DFT (r2SCAN) predicts that cubic HfFeRuSn intermetallic (space group F-43m, cubic) has a shear modulus of 109 GPa, a Young's modulus of 271 GPa, a Poisson ratio of 0.24, a density of 12 g/cm³, a hydrostatic bulk modulus of 176 GPa and a universal anisotropy index of 0.01.

DFT (r2SCAN) predicts that triclinic BiInTa2O8 (bismuth indium tantalum oxide) (space group P-1, triclinic) has a shear modulus of 69.4 GPa, a Young's modulus of 180 GPa, a Poisson ratio of 0.30, a density of 8.83 g/cm³, a hydrostatic bulk modulus of 146 GPa and a universal anisotropy index of 0.28.

DFT (r2SCAN) gives orthorhombic AgSnSbS4 (space group Imma, orthorhombic) a shear modulus of 17.3 GPa, a Young's modulus of 47.5 GPa, a Poisson ratio of 0.37, a density of 4.72 g/cm³, a hydrostatic bulk modulus of 61.3 GPa and a universal anisotropy index of 0.93.

DFT (r2SCAN) predicts that monoclinic Ca2MgSbO6 (space group P21/c, monoclinic) has a shear modulus of 58.3 GPa, a Young's modulus of 153 GPa, a Poisson ratio of 0.31, a density of 4.47 g/cm³, a hydrostatic bulk modulus of 133 GPa and a universal anisotropy index of 0.06.

DFT (r2SCAN) predicts that trigonal SrPdPt2Si2 (strontium palladium platinum silicide) (space group P-3m1, trigonal) has a shear modulus of 44.3 GPa, a Young's modulus of 118 GPa, a Poisson ratio of 0.33, a density of 9.56 g/cm³, a hydrostatic bulk modulus of 109 GPa and a universal anisotropy index of 1.1.

DFT (r2SCAN) gives rhombohedral SrMg2Au4Al intermetallic (space group R-3m, rhombohedral) a shear modulus of 26.5 GPa, a Young's modulus of 70.3 GPa, a Poisson ratio of 0.33, a density of 9.54 g/cm³, a hydrostatic bulk modulus of 64.0 GPa and a universal anisotropy index of 1.1.

DFT (r2SCAN) gives tetragonal Sr2Mg5As3N2 (space group I4/mmm, tetragonal) a shear modulus of 47.1 GPa, a Young's modulus of 115 GPa, a Poisson ratio of 0.22, a density of 4.06 g/cm³, a hydrostatic bulk modulus of 67.4 GPa and a universal anisotropy index of 0.28.

DFT (r2SCAN) gives Hf4Zn3Ga (space group Pmm2) a shear modulus of 74.6 GPa, a Young's modulus of 187 GPa, a Poisson ratio of 0.25, a density of 11.2 g/cm³, a hydrostatic bulk modulus of 125 GPa and a universal anisotropy index of 0.59.